Simulation summary

monoclinic C<sub>8</sub>H<sub>7</sub>FO<sub>3</sub> (C2) by r²SCAN+rVV10 => m*<sub>h</sub>,a 1.6 m₀, hole effective mass along b 3.2 m₀
K2NaH3 (P-3m1) by r2SCAN meta-GGA => hole effective mass m<sub>h</sub>* in the (001) plane 5.2 m₀, m<sub>h</sub>* along c 4.2 m₀
GdCuW2O8 (P-1) by r2SCAN meta-GGA => hole mass m<sub>h</sub> at 7 degrees from [110] 7.5 m₀, hole mass m<sub>h</sub> at 7 degrees from [101] 24 m₀, hole mass m<sub>h</sub> at 4 degrees from [011] 32 m₀
monoclinic AsCaZn (C2/m) by r2SCAN meta-GGA => hole mass m<sub>h</sub> at 22 degrees from [10−1] 0.30 m₀, hole effective mass along b 0.78 m₀, hole mass m<sub>h</sub> at 2 degrees from [101] 2.4 m₀
monoclinic GeNaNbO<sub>5</sub> (P2<sub>1</sub>/c) by r2SCAN meta-GGA => hole mass m<sub>h</sub> at 7 degrees from [101] 3.4 m₀, hole effective mass along b 4.2 m₀, m<sub>h</sub>* along [10−1] 6.0 m₀
rhombohedral O<sub>12</sub>PuSc<sub>6</sub> (R-3) by r2SCAN meta-GGA => hole effective mass m<sub>h</sub>* in the (001) plane 29 m₀, m<sub>h</sub>* along c 11 m₀
orthorhombic As<sub>2</sub>CsGa<sub>2</sub>O<sub>7</sub>Rb (Imm2) by r2SCAN meta-GGA => hole effective mass along b 1.1 m₀, m*<sub>h</sub>,a 8.6 m₀
monoclinic C<sub>15</sub>H<sub>18</sub>F<sub>2</sub>O<sub>4</sub> (P2<sub>1</sub>) by r²SCAN+rVV10 => m<sub>h</sub>* (7° from c) 4.7 m₀, hole effective mass along b 12 m₀, hole effective mass at 7° from the a* axis 14 m₀
GdO(NO3) (Aem2) by r²SCAN+rVV10 => hole effective mass along b 1.6 m₀, m<sub>h</sub>* along c 4.2 m₀, m*<sub>h</sub>,a 14 m₀
triclinic Cl<sub>8</sub>H<sub>2</sub>HfK (P-1) by r²SCAN+rVV10 => hole effective mass at 5° from the a* axis 5.0 m₀, m<sub>h</sub>* (9° from c) 15 m₀, effective mass of holes at 9° to the ac-plane normal 35 m₀
monoclinic Cu<sub>2</sub>HfTe<sub>3</sub> (C2/m) by r2SCAN meta-GGA => hole effective mass along b 0.14 m₀, m<sub>h</sub>* (25° from c) 0.74 m₀, hole mass m<sub>h</sub> at 13 degrees from [101] 1.1 m₀
monoclinic Cu<sub>2</sub>HgS<sub>3</sub>SeSi (Cm) by r2SCAN meta-GGA => hole effective mass perpendicular to the bc plane 0.48 m₀, hole effective mass along b 1.4 m₀, m<sub>h</sub>* along c 1.9 m₀
monoclinic Br<sub>6</sub>Na<sub>2</sub>Tc (P2<sub>1</sub>/c) by r²SCAN+rVV10 => m<sub>h</sub>* along c 3.4 m₀, hole effective mass along b 4.0 m₀, hole effective mass perpendicular to the bc plane 6.8 m₀
C11H8Cl2N2OS (P-1) by r²SCAN+rVV10 => hole effective mass at 4° from the a* axis 6.4 m₀, effective hole mass along a direction 4 degrees from the crystallographic b axis 33 m₀
orthorhombic Ba<sub>2</sub>CaN<sub>4</sub>W (Pbca) by r2SCAN meta-GGA => m*<sub>h</sub>,a 4.0 m₀, hole effective mass along b 6.7 m₀, m<sub>h</sub>* along c 7.1 m₀
monoclinic As<sub>2</sub>Na<sub>8</sub>Se (C2/m) by r²SCAN+rVV10 => hole effective mass along b 0.34 m₀, m<sub>h</sub>* along c 3.1 m₀, hole effective mass perpendicular to the bc plane 8.4 m₀
monoclinic C<sub>13</sub>H<sub>12</sub>BrN<sub>3</sub>O<sub>4</sub> (Cc) by r²SCAN+rVV10 => m<sub>h</sub>* (8° from c) 6.4 m₀, hole effective mass along b 23 m₀, hole effective mass at 8° from the a* axis 28 m₀
Sr3CdPdO6 (R-3c) by r2SCAN meta-GGA => hole effective mass m<sub>h</sub>* in the (001) plane 4.2 m₀, m<sub>h</sub>* along c 1.2 m₀
tetragonal Mn<sub>2</sub>O<sub>6</sub>V (P4<sub>2</sub>/mnm) by r²SCAN+U => hole effective mass m<sub>h</sub>* in the (001) plane 2.1 m₀, m<sub>h</sub>* along c 8.1 m₀
K3YSi2O7 (P63/mmc) by r2SCAN meta-GGA => hole effective mass m<sub>h</sub>* in the (001) plane 1.5 m₀
monoclinic AlCeS<sub>4</sub>Tl (P2<sub>1</sub>/m) by r²SCAN+rVV10 => hole effective mass along b 0.28 m₀, m*<sub>h</sub>,a 1.3 m₀, hole effective mass m<sub>h</sub>* normal to the (001) plane 7.5 m₀
KAcZn2H8 (P-3, #147) by r2SCAN meta-GGA => hole effective mass m<sub>h</sub>* in the (001) plane 1.0 m₀, m<sub>h</sub>* along c 4.2 m₀
monoclinic C<sub>12</sub>H<sub>10</sub>Cl<sub>3</sub>P (C2/c) by r²SCAN+rVV10 => hole effective mass at 11° from the normal to the ab plane 4.1 m₀, m<sub>h</sub> at 11° to [100] 9.8 m₀, hole effective mass along b 20 m₀
CsLa2CuSeS3 (Cmcm) by r²SCAN+rVV10 => m*<sub>h</sub>,a 0.97 m₀, m<sub>h</sub>* along c 3.1 m₀, hole effective mass along b 17 m₀